Computed values

We ran PBE0 on Cu2O2Sr (I4_1/amd) and found that its clamped-ion dielectric permittivity ε(∞) is 4.67, its lowest zone-center optical phonon frequency is 69 cm-1 and its maximum zone-center phonon frequency with LO-TO splitting is 653 cm-1.
We ran PBE0 on Ca2Hf3O8 (C2/m) and found that its clamped-ion dielectric permittivity ε(∞) is 3.39, its lowest zone-center optical phonon frequency is 91 cm-1 and its maximum zone-center phonon frequency with LO-TO splitting is 682 cm-1.
When cadmium indium selenide (I-42m) is calculated with DFT-r2SCAN, the clamped-ion dielectric permittivity ε(∞) is 6.80.
When bixbyite diindium trioxide (Ia-3) is calculated with DFT-r2SCAN, the clamped-ion dielectric permittivity ε(∞) is 4.32, the lowest zone-center optical phonon frequency is 98 cm-1 and the maximum zone-center phonon frequency with LO-TO splitting is 619 cm-1. When it is measured, the electronic permittivity is 4.08 (single crystal).
We ran DFT-r2SCAN on O8SnTi3 (Cmmm) and found that its clamped-ion dielectric permittivity ε(∞) is 6.09, its lowest zone-center optical phonon frequency is -57 cm-1 and its maximum zone-center phonon frequency with LO-TO splitting is 801 cm-1.
We ran DFT-r2SCAN on ScSbS3 (Pnma) and found that its clamped-ion dielectric permittivity ε(∞) is 8.09.
We ran DFT-r2SCAN on Cu2S3SiTeZn (P1) and found that its clamped-ion dielectric permittivity ε(∞) is 7.79, its lowest zone-center optical phonon frequency is 69 cm-1, its maximum zone-center phonon frequency with LO-TO splitting is 499 cm-1 and its mean polar phonon frequency is 231 cm-1.
When Al5As3Se3 (Pmm2) is calculated with r2SCANh, the clamped-ion dielectric permittivity ε(∞) is 6.39, the lowest zone-center optical phonon frequency is 54 cm-1 and the maximum zone-center phonon frequency with LO-TO splitting is 435 cm-1.
When BeTe2Zn (I-42d) is calculated with HSEsol, the clamped-ion dielectric permittivity ε(∞) is 7.22, the lowest zone-center optical phonon frequency is 70 cm-1 and the maximum zone-center phonon frequency with LO-TO splitting is 487 cm-1.
We ran r2SCANh on O12Ti3W2 (Pbcn) and found that its clamped-ion dielectric permittivity ε(∞) is 4.26, its lowest zone-center optical phonon frequency is 45 cm-1 and its maximum zone-center phonon frequency with LO-TO splitting is 1062 cm-1.
When pyrochlore neodymium tin oxide is calculated with DFT-r2SCAN, the clamped-ion dielectric permittivity ε(∞) is 4.16, the lowest zone-center optical phonon frequency is 64 cm-1 and the maximum zone-center phonon frequency with LO-TO splitting is 708 cm-1.
We ran r2SCANh on AlO6Ta2 (P2_1/c) and found that its clamped-ion dielectric permittivity ε(∞) is 5.15, its lowest zone-center optical phonon frequency is 72 cm-1 and its maximum zone-center phonon frequency with LO-TO splitting is 872 cm-1.
When IKO6Pb (P312) is calculated with DFT-HSE06, the clamped-ion dielectric permittivity ε(∞) is 3.03, the lowest zone-center optical phonon frequency is 91 cm-1 and the maximum zone-center phonon frequency with LO-TO splitting is 725 cm-1.
When cubic perovskite barium metatitanate is calculated with r2SCAN0, the clamped-ion dielectric permittivity ε(∞) is 5.11, the lowest zone-center optical phonon frequency is -237 cm-1 and the maximum zone-center phonon frequency with LO-TO splitting is 694 cm-1. As measured, BaTiO3 (P4mm) has an electronic permittivity of 5.8 (from n squared).
We ran HSE06, on the structure from r2SCAN on manganomanganic oxide (I4_1/amd) and found that its clamped-ion dielectric permittivity ε(∞) is 4.74.
We ran DFT-r2SCAN on BaBi2O6 (P-31m) and found that its clamped-ion dielectric permittivity ε(∞) is 3.97, its lowest zone-center optical phonon frequency is 86 cm-1 and its maximum zone-center phonon frequency with LO-TO splitting is 574 cm-1.